Crystal	Space group	Theory	Remark	Magnetization M [μB per atom]
NaAgPb2Cl6	R3	r2SCAN+rVV10	-	0.00
Nb3Te4	P6_3/m	r2SCAN+rVV10	-	0.00
α-NbPt3	-	PBE	-	0.00
CuSnCl3	R3c	r2SCAN+rVV10	-	0.00
cubic perovskite KCaH3	-	HSE06+D3	-	0.00
RbHg2PBr2	P-4m2	r2SCAN+rVV10	-	0.00
BaSn2S5	Fd-3m	r2SCAN+rVV10	-	0.00
Ti2FeC	I4mm	PBE	-	0.00
LiRh	Pm-3m	r²SCAN	the magnetic order is undecided	0.18
PbSn	P4/mmm	r2SCAN+rVV10	-	0.00
rhombohedral strontium monouranate	-	r2SCAN+rVV10	-	0.00
Na20Sr6Pt3	P-3	PBEsol	-	0.00
Ge7Sb2Se10	R-3m	r2SCAN+rVV10	-	0.00
Rh3Ga5	P-1	r2SCAN+rVV10	-	0.00
YNi2Zn3	P6/mmm	r2SCAN+rVV10	-	0.00
C4H7N5	Cm	HSE06+D3	-	0.00
CsHI2Cl2	C2/m	vdW-DF-cx	-	0.00
CsKP3	Fmmm	r²SCAN	-	0.00
Li4TeO5	I4/m	HSE06	-	0.00
V2OsSi2	P4/mbm	r²SCAN	-	0.00
Be2SbN3	Cmc21	HSE06	-	0.00
LiSnP	P3m1	r²SCAN	-	0.00
ScTe4	P4/mcc	r2SCAN+rVV10	-	0.00
K2TiO3	Cmc21	r2SCAN+rVV10	-	0.00